crystal & space group & case & functional & remark & result \\
\hline
Si$_5$C$_2$Ge$_3$ & R3m & - & WC & - & density of states within about 0.2 eV of the Fermi level 0.129 states/eV per atom \\
IrGeTe$_4$ & P2/m & fixed IrSnTe$_4$ cell & OFR2 & - & density of states within about 0.2 eV of the Fermi level 0.432 states/eV per atom \\
Pd3SeS5 & R3 & -2% biaxial strain in the (0001) plane & v2-sregTM & - & density of states within about 0.2 eV of the Fermi level 0.254 states/eV per atom \\
A15 Nb$_3$Ge & - & - & HSE06 & doubtful: the average over energy may be far from the value at the Fermi level itself, and can even change the other way & density of states within about 0.2 eV of the Fermi level 0.938 states/eV per atom \\
GaGeBi$_2$ & Fm$\bar{3}$m & - & LDA & doubtful & density of states within about 0.2 eV of the Fermi level 0.600 states/eV per atom; mean Fermi velocity 9.826 10⁵ m/s \\
Ni$_2$MnCo$_3$Fe$_2$ & Cmmm & - & HISS & not the ground state & density of states within about 0.2 eV of the Fermi level 0.287 states/eV per atom; spin polarisation near the Fermi level -34.26 %; largest spin moment on one atom 3.784 μB \\
MgAu$_3$Mn & P2$_1$/m & - & PBEsol & - & density of states within about 0.2 eV of the Fermi level 0.386 states/eV per atom; spin polarisation near the Fermi level -20.54 %; largest spin moment on one atom 3.858 μB \\
Cu$_3$CoTi$_4$ & Pmm2 & fixed Sc$_4$CoCu$_3$ cell & PBEsol & - & density of states within about 0.2 eV of the Fermi level 1.355 states/eV per atom \\
LaCaN & P4/nmm & fixed BaLaN cell & SG4 & - & density of states within about 0.2 eV of the Fermi level 0.542 states/eV per atom \\
PtNiHf$_6$ & Pm$\bar{3}$ & fixed Nb$_6$NiPt cell & PBEsol & - & density of states within about 0.2 eV of the Fermi level 0.972 states/eV per atom \\
Ni$_5$Pt$_2$Co & I4/mmm & - & MS0 & - & density of states within about 0.2 eV of the Fermi level 0.842 states/eV per atom; spin polarisation near the Fermi level -51.53 %; largest spin moment on one atom 2.056 μB \\
AlMo$_4$Ti$_5$ & P4/mmm & - & r²SCAN-L & - & density of states within about 0.2 eV of the Fermi level 1.394 states/eV per atom \\
Pt$_2$TaSe$_3$Te$_3$ & Cm & pressurized to 4 GPa & HISS & - & density of states within about 0.2 eV of the Fermi level 0.383 states/eV per atom \\
Co$_3$RuNb$_2$ & R$\bar{3}$m & - & TM & - & density of states within about 0.2 eV of the Fermi level 1.494 states/eV per atom \\
Mo$_5$NbW$_4$ & P4/mmm & - & vdW-DF-C09 & doubtful & density of states within about 0.2 eV of the Fermi level 0.620 states/eV per atom \\
CuAg$_7$ & Pmmm & - & vdW-DF-cx & - & density of states within about 0.2 eV of the Fermi level 0.269 states/eV per atom \\